DFT results

## (100)-oriented SrSnP surface [P4/nmm, No. 129], thickness t = 4.3 Å
DFT-LDA results
work function: 3.28 eV

## Hf₂ReS₃Se₃, two-dimensional crystal
DFT-LDA results
remark: doubtful
work function: 5.79 eV